First-principles data

| compound | symmetry | system | theory | result | experimental value |
|---|---|---|---|---|---|
| hexagonal KInO2 (potassium indium oxide) | P6_3/mmc | biaxially strained by +2% in the (11-20) plane | N12 | cell volume per atom 14.8 Å^3/atom | - |
| tetragonal BeCuSn2As4 (beryllium copper tin arsenide) | I-42m | - | DFT (PBEsol) | elastic tensor component C33 84.92 GPa; elastic tensor component C44 31.20 GPa; Voigt-Reuss-Hill Poisson ratio ν_VRH 0.342; longitudinal sound velocity v_l (polycrystalline) 4.224 km s⁻¹; transverse elastic wave velocity in the polycrystal 2.071 km s⁻¹; elastic Debye temperature θ_D 244.6 K | - |
| monoclinic Pb2HgSn3Se6 (lead mercury tin selenide) | C2/m | -2% [010] uniaxial strain | DFT (r2SCAN) | cell volume per atom 27.9 Å^3/atom | - |
| ferroelectric orthorhombic hafnium oxide | - | -1.5% [001] uniaxial strain | DFT (r2SCAN) | cell parameter a 5.237 Å; unit-cell edge length b 5.027 Å; unit-cell parameter c 4.962 Å; ρ_calc 10.70 g/cm^3; mean NN distance 2.051 Å; shortest bond length from O to its first coordination sphere 2.025 Å | unstrained HfO2 (tetragonal, P42/nmc): density 10 g/cm³ (high-temperature form) |